DFT results

## Ge1 O4 Si1 (Cmmm), ε_[001] = -2%, uniaxial
PET-OMat-S (machine-learned potential) results
energy difference ΔE with respect to the unstrained lattice: 5.356 meV per atom
uniaxial stress (tension positive): -9.813 GPa

## SnGeSi2O8 (P1), +1.2% biaxial strain in the (001) plane
GGA-PBEsol results
remark: doubtful
mh* (harmonic average over directions): 3.362 mₑ

## rutile-type zinc(II) fluoride
LDA results
calculated min. direct gap: 3.310 eV
observed: band gap 7.0 eV

## Ge2 S3 Sn2 Te1, nanosheet
LDA results
remark: doubtful
CBM depth below vacuum: 4.51 eV